The (11-20) surface of AlBN2 [P3m1] (5.7 Å film) was studied in DFT-LDA, where its E_vac − E_CBM equals 3.07 eV. A film with its surfaces parallel to the (001) planes of silver chloride (t ≈ 11 Å, outermost Ag atoms replaced with Na) was studied in DFT-LDA, where its E_vac − E_CBM equals 3.44 eV. Within PET-MAD-S 1.6 (machine-learned potential), a neutral N interstitial in ZrTiN2 [R-3m] (28-atom cell, from the pure elements) is found to have an E_f of 3.83 eV. triclinic B3C6P2N [P1] was studied in PET-OMAD-S (machine-learned potential), where its modulus of rigidity (Hill average) equals 281.4 GPa, its Young's modulus (Voigt–Reuss–Hill average) equals 634.3 GPa, its maximum phonon frequency at Γ (simulation cell) equals 1123 cm^-1 and its alloy formation enthalpy from the Pmm2 parent compounds BC2N and BC2P equals 105.6 meV per atom. As substituting for C (site 5 of 7) in Si8C7Ge [Pm] (7.14% As) was studied in DFT (PBEsol), where its density of states N(E) averaged over approximately EF ± 0.4 eV equals 0.118 states/eV per atom. hexagonal TaNb5N6 [P-62m] was studied in DFT (PBE), where its B0 equals 317 GPa. the ilmenite-type potassium metaantimonate(11-20) surface (film 5.5 angstroms in thickness) was studied in DFT (PBE), where its average nearest-neighbor distance equals 2.075 angstrom, its film thickness t from the outermost nuclear positions equals 5.352 angstrom and its closest atom–atom distance equals 1.863 angstrom. Within HSE03, the rutile germanium dioxide(100) surface [P42/mnm] (film 8.9 angstroms in thickness) is found to have a theoretical Eg of 3.78 eV. As measured, bulk GeO2 (rutile, P42/mnm) has a band gap of 4.68 eV. A neutral missing Ga atom (site 3 of 3) in rhombohedral ordered Ga0.75Al0.25P0.75As0.25 [R3m] (32-atom host supercell) was studied in DFT (PBE), where its largest single-site spin moment (m_max) equals 0.133 Bohr magnetons. the hexagonal HfReSi(10-10) surface [P-62m] (film 6.0 angstroms in thickness) was studied in optB88-vdW, where its electron work function equals 4.49 eV. Within r2SCAN meta-GGA, a sheet of BiSbSeTe2 [P2/m] (1 layer) (remark: doubtful: it includes the strain energy of another functional's geometry) is found to have an E_f of -0.25 eV per atom. Within r2SCAN meta-GGA, rhombohedral ordered SnS0.5Te0.5 [R-3m] (remark: doubtful: it includes the strain energy of another functional's geometry) is found to have an E_f of -0.31 eV per atom. N substituting for O in IrO2 [P42/mnm] (1 in 16) was studied in DFT (PBE), where its substitution energy equals 1.81 eV. the monoclinic NiAu(001) surface [C2/m] (film 8.6 angstroms in thickness) was studied in DFT (PBEsol), where its average nearest-neighbor distance equals 2.517 angstrom, its film thickness t from the outermost nuclear positions equals 7.048 angstrom and its closest atom–atom distance equals 2.426 angstrom. the orthorhombic CoPt(001) surface [Pmma] (film 13.7 angstroms in thickness) was studied in MEAM (force field), where its surface energy σ equals 2.07 J/m^2. The (110) surface of FeCoNi2 [Pmmm] (6.0 Å film) was studied in DFT (PBE) (remark: doubtful: it includes the strain energy of another functional's geometry), where its surface energy σ equals 1.86 J/m^2.